First-principles data

## Cd5MnO4(OH)7F2 (P3m1, No. 156), (0001) surface, no spin
r2SCAN+rVV10 results
surface energy per unit area: 0.42 J m-2

## Cu2GaAl3P2Se4 (C2, No. 5), (101) surface
r2SCAN+rVV10 results
surface energy per unit area: 0.81 J m-2